Computed values

Task: estimate the r2SCAN+U+rVV10 result for Mg2Mn2AsCl5 (P-3m1).
Answer: largest atomic moment 4.43 μB, magnetisation 0.00 T and lead of parallel spins over the best other order -119 meV per magnetic atom